transition-state theory on HSE06-D3(BJ)//r2SCAN+rVV10 gives the reaction O-H* + HfCl4 → O-HfCl3* + HCl at a full inhibitor layer of acetic acid (bound by AcOH + OH* → C2H3O2* + H2O; 4.5 per nm²), less one molecule per cell, on hydroxylated monoclinic ZrO2(-111), with 4.5 bridging OH per nm² (1.33 nm² cell, gas at 10 Pa) (remark: not checked against measurements; with estimated vibrations) an E_a(from adsorbed state, 250 °C) in the Arrhenius rate law of 0.78 eV, a log10(k/s⁻¹) from the adsorbed state at 250 °C of 5.6, a common logarithm of the rate coefficient for the reverse process (per second) at 250 °C of 10.5, an Arrhenius activation energy for desorption of the gaseous product at 250 °C of 0.62 eV, a base-10 logarithm of the product desorption rate constant in s⁻¹ at 250 °C of 9.3 and a log10 of the reactive sticking probability at 250 °C of 0.0.
transition-state theory on rev-vdW-DF2//r2SCAN+rVV10 predicts that the reaction Co(CO)2* + H2 → Co(CO)(H2)* + CO on TiN(111), with a full layer of O in the places of the next N, and H on one O in three, carrying the product of O-H* + CoCp(CO)2 → O-Co(CO)2* + CpH (0.93 nm² slab cell, gas phase at 10 Pa) (remark: not checked against measurements; includes a rearrangement of the surface; the precursor's own reaction is doubtful) has an E_a(from adsorbed state, 250 °C) in the Arrhenius rate law of 1.07 eV and a log10(k/s⁻¹) from the adsorbed state at 250 °C of 2.4.
transition-state theory on rev-vdW-DF2//r2SCAN+rVV10 gives the reaction MoCl5 → MoCl4* + Cl* at a full inhibitor layer of (dimethylamino)trimethylsilane (bound by SiMe3(NMe2) → SiC5H14N* + ½ H2; 2.0 per nm²), less one molecule per cell, on clean Cu(100) (1.01 nm² slab cell, gas phase at 10 Pa) (remark: not checked against measurements; with estimated vibrations) an E_a(from adsorbed state, 400 °C) in the Arrhenius rate law of 0.38 eV, a log10(k/s⁻¹) from the adsorbed state at 400 °C of 10.4, a common logarithm of the rate coefficient for the reverse process (per second) at 400 °C of 11.0 and a log10 of the forward turnover frequency in s⁻¹ at 400 °C, neglecting the reverse reaction of 4.1.
transition-state theory on optB88-vdW//r2SCAN+rVV10 predicts that the reaction Hf(NMe2)4 → C8H23HfN4* + H* (by C-H scission; Hf(NMe2)4 = tetrakis(dimethylamido)hafnium) at a full inhibitor layer of butylsilane (bound by SiH3(nBu) → SiC4H11* + ½ H2; 4.7 per nm²) on bare W(110) (1.48 nm² cell, gas at 10 Pa) (remark: not checked against measurements; with estimated vibrations) has an E_a(from adsorbed state, 250 °C) in the Arrhenius rate law of 2.54 eV, a log10(k/s⁻¹) from the adsorbed state at 250 °C of -15.9 and a log10 of the reactive sticking probability at 250 °C of -27.9.